DFT results

Crystal & Case & Method & Distance from the P atom to its nearest neighbour, Ge (charge 0) [Å] & Displacement of the P atom from the lattice site (charge 0) [Å] \\
\hline
alpha-GeSe & P_Se center & HSE06 hybrid DFT & 2.37 & 0.10 \\